{"formula": "a-InGaZnO₄ at a low density of 4.75 g/cm³", "case": "O atom (bonded to 2 In and 1 Ga at 1.85 to 2.14 Å), non-defective cell, melt-quench realization 5", "xc": "LAK on r²SCAN geometries", "remark": "such values missed their lab check; a learned potential made the glass", "¹⁷O quadrupole coupling C_Q (eQV_zz/h) [MHz]": 2.91}